PBE-1/2 on Cl 3p run on orthorhombic BeClF (P2_12_12_1), shells: Cl 3p finished: excess of the least direct gap over the band gap in PBE-1/2 on Cl 3p = 0.00 eV